Bi2Te2Se, 2D sheet, +2% biaxial strain in its plane by DFT (PBEsol) => lowest optical phonon at the zone centre (negative if imaginary) 35.24 cm⁻¹
Ga3Al2As4Sb [R3m] by PET-OMat-S (machine-learned potential) => lowest optical phonon at the zone centre (negative if imaginary) 39.53 cm⁻¹
Co2Fe2TiY [Imm2] by MACE-MPA-0 (machine-learned potential) => lowest optical phonon at the zone centre (negative if imaginary) 114.8 cm⁻¹
anatase HfO2 [I41/amd] by DFT (PBEsol) => lowest optical phonon at the zone centre (negative if imaginary) 117.5 cm⁻¹, mean electronic relative permittivity 4.140, long-wavelength refractive index (mean over directions) 2.035, birefringence (extraordinary less ordinary index) -0.025; vs expt.: HfO2 (phase not stated): electronic permittivity 4 (refractive index squared), refractive index 1.95 (infrared)
cubic LaAlO3 [Pm-3m] by revPBE+D3(BJ) => lowest optical phonon at the zone centre (negative if imaginary) 168.0 cm⁻¹
BiSbSe3 [Immm] by PET-OMAD-S (machine-learned potential) => lowest optical phonon at the zone centre (negative if imaginary) -51.15 cm⁻¹
cubic K3Sb [Fm-3m], at 2 GPa by DFT-LDA => lowest optical phonon at the zone centre (negative if imaginary) 81.35 cm⁻¹
anatase (TiO2), +1% biaxial strain in the (001) plane by DFT (PBEsol) => lowest optical phonon at the zone centre (negative if imaginary) 114.2 cm⁻¹
Ge7C3 [Imm2] by GFN1-xTB (tight binding) => lowest optical phonon at the zone centre (negative if imaginary) 46.39 cm⁻¹
AlCaGe [P-6m2] by DFT (PBEsol) (remark: doubtful: the smearing may have much effect on the result) => lowest optical phonon at the zone centre (negative if imaginary) 44.18 cm⁻¹
GaIn5NAs5 [P3m1] by GFN1-xTB (tight binding) => lowest optical phonon at the zone centre (negative if imaginary) -28.71 cm⁻¹
Nb4RbO5F [P4/mmm] by SevenNet-l3i5 (machine-learned potential) => lowest optical phonon at the zone centre (negative if imaginary) 78.92 cm⁻¹
MgCdSSe [P3m1] by PET-OMAD-S (machine-learned potential) => lowest optical phonon at the zone centre (negative if imaginary) 30.28 cm⁻¹
ScInO3 [R-3c] by DFT (PBEsol) => lowest optical phonon at the zone centre (negative if imaginary) -155.2 cm⁻¹
FeCo2 [I4/mmm] by EAM (force field) => lowest optical phonon at the zone centre (negative if imaginary) 177.5 cm⁻¹
rock-salt TiN [Fm-3m], +1.5% biaxial strain in the (001) plane by GFN1-xTB (tight binding) => lowest optical phonon at the zone centre (negative if imaginary) 248.7 cm⁻¹
SnMo2HfO8 [P-4m2] by MACE-MPA-0 (machine-learned potential) => lowest optical phonon at the zone centre (negative if imaginary) 55.10 cm⁻¹
Al4P3As [Amm2] by r2SCAN meta-GGA => lowest optical phonon at the zone centre (negative if imaginary) 92.95 cm⁻¹, mean electronic relative permittivity 7.534, long-wavelength refractive index (mean over directions) 2.745
Ni2Pt3MnRu2 [Cmmm] by PET-OMat-S (machine-learned potential) => lowest optical phonon at the zone centre (negative if imaginary) 73.50 cm⁻¹
Zn3CaO4 [C2/m] by DFT-LDA => lowest optical phonon at the zone centre (negative if imaginary) 119.0 cm⁻¹
Mn3NiN [P4/mmm] by PET-OMat-S (machine-learned potential) => lowest optical phonon at the zone centre (negative if imaginary) 109.7 cm⁻¹
TiTaRuCu [F-43m] by r2SCAN meta-GGA => lowest optical phonon at the zone centre (negative if imaginary) 128.2 cm⁻¹
V2TiHfO8 [Cmm2] by PET-OMat-S (machine-learned potential) => lowest optical phonon at the zone centre (negative if imaginary) -96.49 cm⁻¹
GaS, 2D sheet, +6% uniaxial strain in its plane, at right angles to a shortest lattice vector by r2SCAN meta-GGA => lowest optical phonon at the zone centre (negative if imaginary) 63.36 cm⁻¹
TiNbAlC [P-6m2], +2% uniaxial strain along [0001] by PET-MAD-S 1.6 (machine-learned potential) => lowest optical phonon at the zone centre (negative if imaginary) 88.49 cm⁻¹
GeSi2 [C2/m], +3.6% uniaxial strain along [100] by Tersoff (force field) => lowest optical phonon at the zone centre (negative if imaginary) 152.3 cm⁻¹
Ge3Si [P-4m2] by vdW-DF => lowest optical phonon at the zone centre (negative if imaginary) 81.41 cm⁻¹
Ge3Si5 [Pmm2] by GFN1-xTB (tight binding) => lowest optical phonon at the zone centre (negative if imaginary) 80.20 cm⁻¹
SnCs2F6 [Fm-3m] by PET-MAD-S 1.6 (machine-learned potential) => lowest optical phonon at the zone centre (negative if imaginary) 68.54 cm⁻¹
Mo3Ru4 [R-3m] by PET-OMat-S (machine-learned potential) => lowest optical phonon at the zone centre (negative if imaginary) 54.84 cm⁻¹
C15 Zn2Mg [Fd-3m] by DFT (PBE) => lowest optical phonon at the zone centre (negative if imaginary) 70.60 cm⁻¹
CuK2As [Cmcm], at 3 GPa by DFT (PBE) => lowest optical phonon at the zone centre (negative if imaginary) 78.06 cm⁻¹